Calculated properties

Within DFT (PBEsol), a sheet of ordered MoS0.5Se1.5 (ε_yy = +2%, other strain components zero, y in-plane and ⊥ shortest lattice vector) is found to have a ⟨d_NN⟩ of 2.458 angstrom, a thickness between the outermost atoms of 3.355 angstrom, a smallest first-neighbour distance of selenium of 2.512 angstrom and a distance from Se to its farthest first-shell neighbor of 2.538 angstrom.
W3AlMo2N6 in #8 (shear strain of +1.5% between the [001] and [010] directions) was studied in DFT (PBE), where its ⟨d_NN⟩ equals 2.095 angstrom, its smallest first-neighbour distance of tungsten equals 2.105 angstrom and its distance from W to its farthest first-shell neighbor equals 2.281 angstrom.